Q: What does PBE give for Sr3GaN3 (space group P63/m)?
A: The calculated Eg (direct) is 0.67 eV.

Q: What does r2SCAN+rVV10 give for CaPdCl6 (space group P-31c)?
A: The calculated Eg (direct) is 1.74 eV.

Q: What does PBE0 give for KPbF3 (space group R3c)?
A: The calculated Eg (direct) is 6.44 eV, the ρ is 4.97 g/cc and the formation energy with respect to competing phases is -5 meV atom⁻¹.

Task: estimate the HSE06 result for AcBiFe2O6 (space group R3).
Answer: calculated Eg (direct) 3.56 eV

Task: estimate the HSEsol result for Tl2GeSe3 (space group P-1).
Answer: calculated Eg (direct) 1.78 eV, calculated band gap including spin-orbit coupling 1.51 eV, ρ 6.88 g/cc and formation energy with respect to competing phases -2 meV atom⁻¹
In experiments on it, the band gap is 1.7 eV (triclinic) and the density is 6.81 g/cm³ (triclinic, X-ray density).

Task: estimate the HSE06 result for stannite-type Ag2FeSnS4.
Answer: calculated Eg (direct) 1.82 eV and ρ 4.60 g/cc
Measurements on it find a density of 4.77 g/cm³ (hocartite, tetragonal).

Task: estimate the HSE06 result for BaSrBiSbO6 (space group F-43m).
Answer: calculated Eg (direct) 4.08 eV

Q: What does HSE06 give for potassium bisulfate (space group P21)?
A: The calculated Eg (direct) is 7.67 eV.